Calculated properties

r2SCAN meta-GGA gives the (100) Sc2Ir3Al9 surface (space group Cmcm, orthorhombic) an E_surf of 1.79 J/m2. r2SCAN meta-GGA gives the (31-1) surface of Y17MnGa5HfO36 (space group Cm) (remark: may be polar) an E_surf of 1.33 J/m2. r2SCAN+rVV10 predicts that the (001) Al17O21N3 surface (space group Cm, monoclinic) (remark: may be polar) has an E_surf of 2.12 J/m2. r2SCAN meta-GGA predicts that the (11-23) Ga15Al16Si2As31 surface (space group R3m, rhombohedral) has an E_surf of 0.95 J/m2. r2SCAN meta-GGA gives the (010) Sc2WB3 surface (space group Cmcm, orthorhombic) an E_surf of 1.73 J/m2. r2SCAN+rVV10 predicts that the (10-10) CeThO4 surface (space group P63mc, hexagonal) has an E_surf of 1.29 J/m2. r2SCAN meta-GGA gives the (221) surface of Na3SeF (space group P4/mbm) an E_surf of 0.54 J/m2. r2SCAN meta-GGA predicts that the (10-2) surface of Sc7Hf12TiMo4N24 (space group P1) has an E_surf of 2.18 J/m2. r2SCAN+rVV10 gives the (1-10) Ag4Hg3Sn2Se9 surface (space group P1, triclinic) an E_surf of 0.33 J/m2. r2SCAN meta-GGA predicts that the (11-21) surface of La3Mg3Ni2Rh (space group P-62m) (no spin) has an E_surf of 0.94 J/m2. r2SCAN meta-GGA gives the (112) ScGa3Al2 surface (space group P4/mmm, tetragonal) (remark: perhaps lowered by a distortion) an E_surf of 0.89 J/m2. DFT (PBEsol) predicts that the (10-12) Mo2ZnN surface (space group P63/mmc, hexagonal) has an E_surf of 2.19 J/m2.